Simulation summary

Task: estimate the r2SCAN result for tantalum at the Σ5 (210)[001] symmetric tilt grain boundary in bcc tungsten (1 solute atom per 0.90 nm²) (remark: this method missed its lab check).
Answer: segregation energy from a substitutional site in bulk W (negative if bound) (most stable site) -0.34 eV